Pb2Fe2OS2F2 (I4/mmm), at 2 GPa | MS0 | density of states within about 0.2 eV of the Fermi level 0.248 states/eV per atom | spin polarisation near the Fermi level 33.92 % | largest spin moment on one atom 3.469 μB